tetragonal ordered Sn0.125Ge0.125Si0.75 in #111 (ε_[110] = +1.5%, uniaxial) was studied in PBE, where its lowest zone-center optical phonon frequency (negative if imaginary) equals 84.53 cm-1.
Within GFN1-xTB (tight binding), trigonal ordered Sn0.25Si0.75 in #156 is found to have a lowest zone-center optical phonon frequency (negative if imaginary) of 54.31 cm-1.
rhombohedral LaLuO3 in #167 was studied in PBEsol, where its lowest zone-center optical phonon frequency (negative if imaginary) equals -117.1 cm-1.
orthorhombic ordered Ge0.5Si0.5O2 in #65 (ε_[001] = +2.4%, uniaxial) was studied in rigid-ion Morse (force field), where its lowest zone-center optical phonon frequency (negative if imaginary) equals 97.46 cm-1.
Within SevenNet-l3i5+D3(BJ) (machine-learned potential), rhombohedral InGaO3 in #148 (biaxially strained by +1% in the (0001) plane) is found to have a lowest zone-center optical phonon frequency (negative if imaginary) of 129.1 cm-1.
Hg2STe in P-4m2 (on the lattice of Cd2STe) was studied in PBEsol, where its lowest zone-center optical phonon frequency (negative if imaginary) equals 13.72 cm-1.
tetragonal AgCuBr2 in #115 was studied in PBE+D3(BJ), where its lowest zone-center optical phonon frequency (negative if imaginary) equals -52.67 cm-1.
monoclinic InS in #12 was studied in PET-MAD-S 1.6+D3(BJ) (machine-learned potential), where its lowest zone-center optical phonon frequency (negative if imaginary) equals 56.02 cm-1.
monoclinic AgIn in #12 (under biaxial strain of +3% in the (001) plane, other dimensions fixed) was studied in PBEsol, where its lowest zone-center optical phonon frequency (negative if imaginary) equals 61.14 cm-1.
cubic Sc2Ti2O7 in #227 was studied in MACE-MPA-0 (machine-learned potential), where its lowest zone-center optical phonon frequency (negative if imaginary) equals -145.7 cm-1.
L10 NiFe in P4/mmm (-1.5% biaxial strain in the (100) plane) was studied in EAM (force field), where its lowest zone-center optical phonon frequency (negative if imaginary) equals 209.9 cm-1.
cubic Sr2InPO6 in #225 was studied in SevenNet-0 (machine-learned potential), where its lowest zone-center optical phonon frequency (negative if imaginary) equals -67.71 cm-1.